When Ba₂PtPdGa₆ (R3̄m) is calculated with r2SCAN+SOC, the mean density of states in a window of roughly ±0.2 eV centred on EF is 0.232 states/eV per atom.

We ran MACE-MPA-0 (machine-learned potential) on MnFe₂Co₃ (P4/mmm) and found that its compression modulus is 203 GPa.

We ran r2SCAN+D3(BJ)+SOC on neutral scandium on the tin site (Sc_Sn) (next to 4 Sc and 8 Sn) in LaScSn₆ (P4/mmm) (supercell size: 32 atoms) and found that its mean density of states in a window of roughly ±0.4 eV centred on EF is 0.542 states/eV per atom.

When a neutral oxygen vacancy defect (Vac_O) (site 4 of 6) in ordered Cd₀.₅Zn₀.₅O (P3m1) (supercell size: 36 atoms) is calculated with r2SCAN, the calculated energy separation between the highest filled and lowest empty states is 0.140 eV.

When Be substituting for Pd in δ-Pd2Al3 (P-3m1) (1 in 18) is calculated with r2SCAN+SOC (remark: doubtful: it includes the strain energy of another functional's geometry), the substitutional energy is 2.1 eV.

We ran LDA on 6H-Ba₄Ta₂O₉ (P6₃/m) and found that its calculated maximum gap around the Fermi energy is 3.999 eV and its calculated energy separation between the highest filled and lowest empty states is 3.999 eV.

We ran PBEsol on the (101) surface of NiCu₂Al₃ (P4/mmm) (slab thickness = 11.2 Å) and found that its E_vac − EF is 4.3 eV.

We ran HISS on ordered InTe₀.₁₂₅S₀.₂₅Se₀.₆₂₅ (Pm) and found that its calculated band gap is 1.6 eV.